* NaAgCl2 [P-3m1], -0.75% biaxial strain in the (0001) plane: DFT (PBEsol) orientationally averaged effective hole mass (harmonic average) 1.313 m_0, total energy per atom referenced to zero strain 0.386 meV/atom, direction-averaged in-plane stress σ_ip (positive for tension) -0.304 GPa
* trigonal ordered Cd0.5Hg0.5CaS2 [P3m1, No. 156]: r2SCAN meta-GGA orientationally averaged effective hole mass (harmonic average) 0.400 m_0, Voigt–Reuss–Hill shear modulus 8.41 GPa, isotropic Young's modulus in the Voigt–Reuss–Hill (VRH) scheme 23.84 GPa, elastic modulus C11 63.53 GPa, elastic modulus C12 43.01 GPa
* rhombohedral Cl1 Li4 N1 [R-3m, No. 166], (0001)-plane biaxial strain: -3%, cell clamped out of plane: DFT (PBE) (remark: doubtful) orientationally averaged effective hole mass (harmonic average) 0.992 m_0
* cubic lead hafnium oxide: DFT (PBE) (remark: doubtful) orientationally averaged effective hole mass (harmonic average) 1.686 m_0
* GeSi5N8 [Pm], -2% uniaxial strain along [100]: DFT (PBE) orientationally averaged effective hole mass (harmonic average) 1.103 m_0, total energy per atom referenced to zero strain 3.956 meV/atom, axial stress under uniaxial loading (tensile positive) -5.492 GPa
* orthorhombic Al1 B1 Ga1 N3 [Cmcm, No. 63]: rev-vdW-DF2 orientationally averaged effective hole mass (harmonic average) 0.940 m_0
* SiP, sheet: r2SCAN meta-GGA orientationally averaged effective hole mass (harmonic average) 1.643 m_0
* rhombohedral O6 Pb2 Sn1 Ti1 [R3m, No. 160]: PBEsol+U orientationally averaged effective hole mass (harmonic average) 0.885 m_0
* orthorhombic ordered Ba0.5Sr0.5ZrO3 [Cmcm, No. 63], -1.6% isotropic strain within the (001) plane: mBJ (remark: doubtful) orientationally averaged effective hole mass (harmonic average) 2.342 m_0
* trigonal Al1 In5 N6 [P31m, No. 157]: r2SCAN meta-GGA orientationally averaged effective hole mass (harmonic average) 0.241 m_0, Voigt–Reuss–Hill shear modulus 65.81 GPa, isotropic Young's modulus in the Voigt–Reuss–Hill (VRH) scheme 172.4 GPa, elastic modulus C11 245.8 GPa, elastic modulus C12 114.3 GPa
* ScBN2 [R3]: r2SCAN+D3(BJ) orientationally averaged effective hole mass (harmonic average) 2.214 m_0
* trigonal Cd3 Mg1 O6 Zn2 [P31m, No. 157]: DFT-LDA (remark: doubtful: the gap is so narrow that the bands may be inverted) orientationally averaged effective hole mass (harmonic average) 0.255 m_0
* triclinic Ge6 S1 Te5 [P1, No. 1], +0.5% isotropic strain within the (001) plane: PW91 orientationally averaged effective hole mass (harmonic average) 0.168 m_0
* Y2ScInN4 [Cccm]: DFT-LDA orientationally averaged effective hole mass (harmonic average) 0.392 m_0
* NaLi7O4 [Cm]: rev-vdW-DF2 (remark: doubtful) orientationally averaged effective hole mass (harmonic average) 2.916 m_0
* tetragonal C1 Na2 Se1 Zn2 [P4mm, No. 99], ε_[001] = +1.2%, uniaxial: vdW-DF-cx orientationally averaged effective hole mass (harmonic average) 0.702 m_0
* MgZn3O4 [P3m1], +2% biaxial strain in the (0001) plane: r2SCAN meta-GGA orientationally averaged effective hole mass (harmonic average) 0.752 m_0, total energy per atom referenced to zero strain 6.158 meV/atom, direction-averaged in-plane stress σ_ip (positive for tension) 3.956 GPa
* orthorhombic Hf2 O6 Pb1 Sn1 [Amm2, No. 38]: DFT (PBE) orientationally averaged effective hole mass (harmonic average) 0.567 m_0
* orthorhombic Al2 As1 In1 P2 [Imm2, No. 44], at the lattice parameters of GaAl2P2As: r2SCAN meta-GGA (remark: doubtful) orientationally averaged effective hole mass (harmonic average) 0.524 m_0
* trigonal ordered GaTe0.25Se0.375S0.375 [P3m1, No. 156]: PBE+D3(BJ) (remark: doubtful: the gap is so narrow that the bands may be inverted) orientationally averaged effective hole mass (harmonic average) 0.272 m_0
* orthorhombic ordered In0.5Ga0.5N [Pmn21, No. 31]: GLLB-SC orientationally averaged effective hole mass (harmonic average) 0.255 m_0
* cubic Hf3N4 [I-43d]: GLLB-SC orientationally averaged effective hole mass (harmonic average) 0.505 m_0
* trigonal ordered Ga0.125Al0.875N [P3m1, No. 156]: LAK orientationally averaged effective hole mass (harmonic average) 0.812 m_0
* HfSnTi2O8 [P2]: DFT (PBEsol) (remark: doubtful) orientationally averaged effective hole mass (harmonic average) 2.622 m_0